First-principles data

[PET-OMat-S (machine-learned potential)] monoclinic Zr4PtPd3Si2Ge2 [No. 6]: bulk modulus = 155 GPa
[PET-MAD-S 1.6+D3(BJ) (machine-learned potential)] Zn4ZrSnSiGeN8 [P1]: bulk modulus = 168 GPa
[PBE] monoclinic Ge3Si5 [No. 6], neutral Ge vacancy (site 1 of 3), 32-atom cell (remark: doubtful): net spin moment of the cell = 0.331 μB, largest spin moment on one atom = 0.028 μB
[LDA] cubic ZnSb2 [No. 205], (001)-oriented surface, 16.4 Å film: surface energy = 0.39 J/m²